Calculated properties

formula & system & theory & remark & E − E_bulk(rutile, P42/mnm) [meV per cation] & E_bulk(parent crystal) − E_bulk(rutile, P42/mnm) [meV per cation] \\
\hline
free-standing (100)-cut slab of Pbca TiO2 (brookite) containing 6 layers of metal atoms & indexed on a 9.2 × 5.4 × 5.1 Å cell, bare & one-shot HSE06 on r2SCAN+rVV10 orbitals and geometries & not checked against measurements; these methods wrongly put other TiO2 phases below rutile & 239.7 & -42.7 \\